Simulation summary

EV93 run on stannite Cu2CdSnTe4, point defect Ir_{Cd}, 1 in 4 (remark: doubtful: the moment doesn't fit the electron count, so bands are partly filled on this k-mesh) finished: net spin magnetisation per cell = 0.652 Bohr magnetons, maximum site-projected spin moment = 0.246 Bohr magnetons